Task: estimate the transition-state theory on rev-vdW-DF2//r²SCAN+rVV10 result for the reaction Si2H6(g) → SiH3* + SiH3* (dissociative adsorption) at the two atoms of one dimer (bare Si and bare Si) on otherwise chlorine-terminated Si(001) 2x1 surface (2.36 nm² cell) (remark: r2SCAN+rVV10 missed its lab check on barriers).
Answer: log10 of the reaction rate per free site in s⁻¹ from the gas at 1 Torr and 400 °C 2.4, log10 of the reaction rate per free site in s⁻¹ from the gas at 1 Torr and 600 °C 2.2, log10 of the reaction rate per free site in s⁻¹ from the gas at 1 Torr and 800 °C 2.2, log10 of the reaction rate per free site in s⁻¹ from the gas at 1 Torr and 1000 °C 2.2, log₁₀ of the first-order rate constant for reaction from the adsorbed state, in s⁻¹, at 400 °C 8.5 and log₁₀ of the first-order rate constant for reaction from the adsorbed state, in s⁻¹, at 600 °C 9.3

Task: estimate the optB88-vdW//r²SCAN+rVV10 result for the reaction HfCl4 → HfCl3* + Cl* on clean cobalt (0001) surface (0.84 nm² cell) (remark: not checked against measurements).
Answer: E(adsorbed products) − E(separated reactants) -1.87 eV

Task: estimate the r²SCAN with a full core hole result for the mean spectrum of 32 random O atoms in amorphous In2O3 (defect-free, 1 eV broadening, energy scale calibrated to ZnO's measured peak) (remark: such values missed their lab check; a learned potential made the glass).
Answer: photon energy at which the O K-edge absorption cross section first reaches 0.25 Mb 531.48 eV, normalized first moment of the O K-edge XAS spectrum over 528–548 eV 538.22 eV, energy position of peak 1 of 2 in the O K-edge X-ray absorption near-edge structure 533.4 eV and E_peak (O K-edge XAS, 2nd of 2 peaks) 537.9 eV

Q: What does LDA give for polar orthorhombic (Pca21) Hf0.5Zr0.5O2 with Ce on 6.25% of the cation sites ((111) film at -3% biaxial strain, one quasi-random Hf15Zr15Ce2O64 cell) (remark: not checked against measurements)?
A: The a-axis lattice constant is 5.139 Å, the cell length b is 4.982 Å and the cell length c is 5.008 Å.

Q: What does ωB97M-V//ωB97X-D3(BJ) give for the gas-phase ion-pair formation e⁻ + Ru(CO)3(PMe3) → Ru(CO)3⁻ + PMe3⁺ + e⁻ (remark: not checked against measurements)?
A: The thermodynamic threshold energy at 0 K is 8.26 eV.

Q: What does transition-state theory on PBE0-D3(BJ) give for the gas-phase reaction Se(OtBu)2 → Se(OH)(OtBu) + Me2C=CH2 (remark: not checked against measurements)?
A: The log10 of the first-order rate coefficient at the high-pressure limit, in s⁻¹, at 200 °C is -8.5, the log10 of the first-order rate coefficient at the high-pressure limit, in s⁻¹, at 300 °C is -4.5 and the log10 of the first-order rate coefficient at the high-pressure limit, in s⁻¹, at 400 °C is -1.7.

Q: What does r²SCAN with semicore states give for an O atom (bonded to 1 In and 2 Zn at 1.88 to 2.04 Å) in amorphous multicomponent oxide with In, Ga and Zn cations in a mole ratio of 3:1:2 (defect-free, quenched sample 5) (remark: such values missed their lab check; a learned potential made the glass)?
A: The ¹⁷O NMR quadrupolar coupling parameter C_Q is 4.00 MHz.

Q: What does HSE06-D3(BJ)//r²SCAN+rVV10 give for an inhibitor layer of trimethylamine (bound by NMe3 → NMe3*) on amorphous Al2O3 with 7.2 OH per nm² (1.11 nm² cell) (remark: r2SCAN+rVV10 missed its lab check on layers' densities and losses; another form might fill its gaps; one patch of a glass that a learned potential made; the slab has a lower form; this layer may not form)?
A: The saturation coverage, until sites run out or further molecules gain over 0.5 eV less than the first is 0.9 molecules per nm².

Q: What does HSE06 give for an interfacial O vacancy in the SiO₂/Si(001) model 2 (5.0 Å into the amorphous SiO2 from interface 1, total charge +1, reaction: Si-H-Si → Si-Si + H on a nearby anion) (remark: one path at one site in one model; the products have a lower arrangement; not checked against measurements)?
A: The reverse reaction barrier is 1.28 eV and the ΔE_rxn is 1.14 eV.

Task: estimate the DD-PBE0 on HSE06 geometries result for Oᵢ-Oᵢ in α-quartz silicon dioxide (space group P3₂21, no. 154) (charge 0, spin 1, about C1 symmetry, nucleus: O with 2 Si at 1.60 to 1.61 Å, 2.47 Å from the atom with the most spin).
Answer: ¹⁷O A_iso 2.86 MHz, axial component of the ¹⁷O hyperfine tensor, (A∥ − A_iso)/2 0.36 MHz, eQV_zz/h at the ¹⁷O nucleus -6.51 MHz and N↑ − N↓ in the atom's Voronoi cell 0.000 electrons

Q: What does r²SCAN give for a Zn atom (neighbours O at 1.88, 1.95 and 1.97 Å; H at 1.68 Å; nearest metal Zn at 2.88 Å; 1.68 Å from the defect) at an O vacancy holding one H (charge -1; as H on metal; the missing O was bonded to 3 In; nearest metals In at 1.8 Å, In at 2.0 Å, In at 2.5 Å, Zn at 2.6 Å and In at 3.6 Å) in amorphous multicomponent oxide with In, Ga and Zn cations in a mole ratio of 3:1:1 (remark: not checked against measurements; a learned potential made the glass; metals trap two of the electrons, and in HSE06 such forms are almost never as stable as charge +1; without the cell's charged background, about 0.2 eV higher per unit of positive charge; with the core hole its sign may differ)?
A: The initial-state Zn 1s binding energy relative to the average for zinc in the defect-free film is 0.02 eV and the initial-state chemical shift of the Zn 1s XPS binding energy from the same atom's defect-free value is 0.20 eV.

Task: estimate the HSE06 on r²SCAN+rVV10 geometries result for magnesium-doped tetragonal HfO₂ (space group P42/nmc) with Mg on 3.12% of its cation sites and compensating vacancies on 1.56% of its O sites (clamped to the polar phase's (001) plane at -2% biaxial strain, in its own lowest orientation, one quasi-random Hf31MgO63 cell) (remark: not checked against measurements).
Answer: calculated band gap (counting any defect levels) 5.99 eV

Task: estimate the HSE06 result for an O atom (bonded to 4 In at 2.13 to 2.34 Å; 1.0 Å into the amorphous In2O3 from the interface) in a stack of amorphous In₂O₃ with an amorphous HfO₂ overlayer (remark: one small model of the interface).
Answer: net charge on O from ground-state IAO population analysis -0.80 e

Task: estimate the r²SCAN result for an O atom (bonded to 1 In and 3 Zn; 3.14 Å from the defect) at interstitial H (charge +1; as a hydroxyl; nearest metals In at 2.6 Å, In at 2.8 Å, Ga at 2.8 Å, In at 2.9 Å and Ga at 3.1 Å) in amorphous multicomponent oxide with In, Ga and Zn cations in a mole ratio of 2:1:1 (remark: not checked against measurements; a learned potential made the glass; without the cell's charged background, about 0.2 eV higher per unit of positive charge; with the core hole its sign may differ).
Answer: initial-state O 1s binding energy relative to the average for oxygen in the defect-free film 0.24 eV and initial-state chemical shift of the O 1s XPS binding energy from the same atom's defect-free value 0.04 eV

Q: What does HSE06 on r²SCAN geometries give for an O atom (bonded to 1 In, 1 Ga and 2 Zn at 1.81 to 2.44 Å) in amorphous multicomponent oxide with In, Ga and Zn cations in a mole ratio of 2:2:1 (defect-free, quenched sample 6) (remark: such values missed their lab check; a learned potential made the glass)?
A: The ¹⁷O NMR quadrupolar coupling parameter C_Q is 3.06 MHz.

Q: What does PBEsol give for a perovskite superlattice with SrTiO₃ and LaScO₃ layered parallel to the (110) plane (1 and 1 cation planes in turn, stress-free, space group P21, pseudocubic axes a ≤ b, single domain at 0 K and fixed strain) (remark: the same calculation in r2SCAN+rVV10 missed its lab check; the cell is polar, so this may be a frozen ferroelectric's response; omits the quantum motion that keeps real SrTiO3 non-polar)?
A: The dielectric constant κ normal to the layers, averaged over the field range ±1 MV/cm is 55.8, the out-of-plane ΔP at E = 1 MV/cm is 4.86 μC/cm2 and the dielectric energy density under a field of 1 MV/cm applied normal to the layers is 2.41 J/cm³.

Q: What does HISS give for Ir_Si in β-silicon nitride (net spin 1 μB at charge -4 and 0 μB at charge -5) (remark: an unsure charge correction; such values missed their lab check)?
A: The FWHM at 0 K of the luminescence from hole capture by a centre of charge -5 is 0.52 eV.

Task: estimate the LDA result for a bilayer of α-In2Se3-type Ga2S3 (fourfold side down) on α-In2Se3-type Ga2S3 (fourfold side up) in AcBbA CbBaC stacking (sites lettered from the bottom, anions in capitals) (remark: not checked against measurements).
Answer: VB edge position relative to E_vac on the upper side -6.923 eV and conduction-band minimum (CBM) measured from the upper-surface vacuum level -5.377 eV

Q: What does ωB97M-V//ωB97X-D3(BJ) give for the ligand redistribution SiF₄(g) + Si₂H₆(g) → SiHF₃(g) + SiH₃SiH₂F(g)?
A: The Eckart tunnelling correction κ for the highest-energy TS at 100 °C is 1, the Eckart tunnelling correction κ for the highest-energy TS at 200 °C is 1, the Eckart tunnelling correction κ for the highest-energy TS at 300 °C is 1 and the Eckart tunnelling correction κ for the highest-energy TS at 400 °C is 1.

Q: What does scalar-relativistic r²SCAN give for an isolated pair of neutral Rh and Re atoms (lowest electronic state found, positive if the Re end is positive)?
A: The electric dipole moment at an internuclear distance of 0.9 Å is 0.85 D, the electric dipole moment at an internuclear distance of 1 Å is 0.76 D, the electric dipole moment at an internuclear distance of 1.1 Å is 0.27 D, the electric dipole moment at an internuclear distance of 1.2 Å is -0.13 D, the electric dipole moment at an internuclear distance of 1.3 Å is -0.20 D and the electric dipole moment at an internuclear distance of 1.4 Å is -0.06 D.

Q: What does r²SCAN + T-matrix and Boltzmann transport give for Sb on Ga's site in beta-Ga2O3 (space group C2/m) (octahedral Ga site, charge +2, no free-carrier scattering, 1e20 defects/cm³) (remark: this method missed its lab check on dopants that give free carriers)?
A: The mode-averaged phonon scattering rate at 1.5 THz due solely to defect-induced mass disorder is 0.29 ns⁻¹, the mode-averaged phonon scattering rate at 2 THz due solely to defect-induced mass disorder is 1.3 ns⁻¹, the mode-averaged phonon scattering rate at 3 THz due solely to defect-induced mass disorder is 12 ns⁻¹, the mode-averaged phonon scattering rate at 4 THz due solely to defect-induced mass disorder is 28 ns⁻¹ and the mode-averaged phonon scattering rate at 6 THz due solely to defect-induced mass disorder is 16 ns⁻¹.

Q: What does r²SCAN ΔSCF on r²SCAN+rVV10 geometries give for a surface Ru atom (bonded to H and 9 Ru, and to C of the adsorbate; 0.1 Å above the adsorbate-free surface's top heavy atom) beside reacted Hf(MeCp)2Me(OMe) (split into C13H17HfO (on Ru) and CH3 (on Ru)) on adsorbate-free Ru(0001) (coverage 0.63 per nm²) (remark: its lab check passed, but had no case like this; other products may be lower)?
A: The Ru 3d5/2 core-level binding energy (CLBE, Fermi-level reference, aligned to one measured peak) is 279.67 eV, the XPS chemical shift of Ru 3d5/2 from the substrate component is -0.32 eV, the initial-state component of the Ru 3d5/2 binding energy shift with respect to the substrate line is -0.29 eV and the final-state component of the Ru 3d5/2 CLS (referenced to the substrate line) is -0.03 eV.

Q: What does r²SCAN+rVV10 give for a surface F atom (bonded to Hf; 0.5 Å below the adsorbate-free surface's top heavy atom) beside intact adsorbed acetic acid on fluorinated monoclinic HfO2(-111), with 18.3 F per nm² (coverage 0.76 per nm²) (remark: the surface is metastable, as it has a lower form; a bond of the surface opens)?
A: The bonded F–Hf distance is 1.91 Å.

Q: What does LDA give for wurtzite AlN with Sc on 16.7% of the cation sites (stress-free, one quasi-random Al40Sc8N48 cell, uniform polarization reversal through the layered hexagonal structure) (remark: the same calculation in r2SCAN+rVV10 missed its lab check; real films switch at far lower fields)?
A: The ideal coercive field from the steepest point of the switching energy profile, forward is 17.1 MV/cm and the intrinsic coercive field from the maximum slope of the switching path, backward is 17.2 MV/cm.

Task: estimate the ωB97M-V//ωB97X-D3(BJ) result for the gas-phase ion-pair dissociation e⁻ + Mg(CF₃)Cl → Mg(CF₃)⁺ + Cl⁻ + e⁻ (remark: not checked against measurements).
Answer: thermodynamic threshold energy at 0 K 8.66 eV

Q: What does rev-vdW-DF2 give for the reaction Co(acac)* → Co* + acac* on Si-terminated CoSi2(111) (acac: acetylacetonate) (remark: this method puts whole depositions too far uphill)?
A: The reaction energy with each species adsorbed separately is -0.04 eV.

Q: What does HSE06 on r²SCAN+rVV10 geometries give for P21/c Hf₀.₅Zr₀.₅O₂ with 6.25% of the cations replaced by Gd, charge-balanced by O vacancies at 1.56% site concentration (clamped to the polar phase's (111) plane at +2% biaxial strain, in its own lowest orientation, one quasi-random Hf15Zr15Gd2O63 cell) (remark: not checked against measurements; 4f levels left out)?
A: The calculated band gap (counting any defect levels) is 5.25 eV.

Task: estimate the HSE06 + transition-state theory with a kT/h prefactor result for O vacancy near the amorphous HfO₂/amorphous Al₂O₃ interface (5.0 Å into the amorphous Al2O3 from interface 1, total charge 0, reaction: the O vacancy + H2 → 2 H on its cations) (remark: one path at one site in one model; may include a change elsewhere in the stack; not checked against measurements).
Answer: order of magnitude, log10(k/s⁻¹), of the forward rate with zero-point vibrational energy correction at 125 °C 8.8, order of magnitude, log10(k/s⁻¹), of the forward rate with zero-point vibrational energy correction at 400 °C 10.7, log10 of the reverse-reaction rate per second with zero-point vibrational energy correction, 125 °C -29.1 and log10 of the reverse-reaction rate per second with zero-point vibrational energy correction, 400 °C -11.7

Q: What does r²SCAN with HSE06 band edges give for Mn_Si in 4H-silicon carbide (on the 2a site with 4 C neighbours at a mean 1.88 Å) (remark: this method missed its lab check on levels)?
A: The ZPL energy for electron capture by the +1 charge state is 1.68 eV, the structural relaxation energy after a defect of charge +1 captures an electron is 0.40 eV, the mean phonon energy ħω for electron capture at q = +1 is 86 meV, the lower bound to the Huang-Rhys S factor for electron capture at a centre in charge state +1 is 4.6, the classical activation energy for non-radiative electron capture by a centre of charge +1 is 1.02 eV and the free-to-bound emission linewidth at 300 K (electron capture in charge state +1) is 0.45 eV.

Q: What does r²SCAN give for F at the coincidence boundary between Mo (110) and hexagonal wurtzite AlN (000-1) terminated by N (one solute atom per 0.84 nm², matched at 6:5 surface cells, rotated by 19.5°, AlN strained by 1.4% and -0.6%) (remark: not checked against measurements; an idealized interface, with no sites tried inside the AlN; a lower, rearranged form isn't counted; a lower, rearranged form on a fracture surface isn't counted)?
A: The free-surface segregation energy of a solute from a substitutional site in bulk Mo to the Mo fracture surface (negative if bound) is -5.25 eV.

Q: What does HISS give for an O vacancy near the interface of Si2N2O on Si(001) (2.3 Å into the amorphous Si2N2O from interface 2, at a site bonded to 2 Si, Fermi level at the VBM of Si, against O2 molecules) (remark: one site in one model; not checked against measurements)?
A: The E^f (q = 0) is 5.65 eV.

Task: estimate the HSE06 (partly with r²SCAN force constants) + T-matrix and Boltzmann transport result for V_N in aluminum nitride (charge +3, no free-carrier scattering, 1e20 defects/cm³, averaged over directions) (remark: the same calculation in r2SCAN missed its lab check on dopants that give free carriers; the defect's scattering is probably a little low; a lower structure may have been missed; this charge state may not be the stable one).
Answer: LTC at 300 K with a 20 nm boundary MFP 25.0 W/mK, LTC at 300 K with a 100 nm boundary MFP 48.0 W/mK and LTC at 300 K with a 1000 nm boundary MFP 81.9 W/mK